[PBE] NiPdPt (P6₃mc): largest atomic moment = 0.95 μB, magnetisation = 0.42 T, size of the spin polarisation at Fermi level = 78 %, lead of parallel spins over the best other order = 23 meV per magnetic atom